Calculated properties

| compound | system | method | remark | effective number of nearest neighbors of O | mean O bond length [Å] |
|---|---|---|---|---|---|
| polar orthorhombic (Pca21) Hf0.75Zr0.25O2 with Ge on 3.12% of the cation sites | stress-free, one quasi-random Hf23Zr8GeO64 cell | r2SCAN+rVV10 | - | 3.3 | 2.122 |
| antipolar orthorhombic (Pbca) Hf0.5Zr0.5O2 with Ho on 18.8% of the cation sites and compensating vacancies on 4.69% of the O sites | stress-free, one quasi-random Hf13Zr13Ho6O61 cell | r2SCAN+rVV10 | the antipolar phase is strongly distorted; a more distorted form of the stress-free antipolar phase is lower | 3.4 | 2.154 |
| Zn0.67Mg0.33O in the layered hexagonal phase constrained to stay flat, with Se replacing 8.33% of the anions | fully relaxed, single Zn32Mg16O44Se4 SQS | r2SCAN+rVV10 | - | 4.2 | 2.023 |